Calculated properties

crystal  space group  case  functional  energy quantum of the softest of the three localised argon vibrations with the host held fixed [meV]  second-lowest of the three local vibrational mode energies of Ar (host atoms fixed) [meV]  highest vibrational mode energy ħω of Ar (host atoms fixed) [meV]
orthorhombic zirconium disilicide  Cmcm, No. 63  argon interstitial migration, Ar displacing Si from its lattice site at rest, top saddle point for migration within (010), 2 Zr + 6 Si neighbours, Si host atoms off their ideal sites  DFT (r2SCAN)  19  22  35
trigonal ditantalum nitride  P-31m, No. 162  Ar_i center, alternative low-energy configuration, Ar coordinated to 6 Ta and 8 N, 2.16 Å from the closest Ta site of the defect-free lattice  DFT (r2SCAN)  29  29  43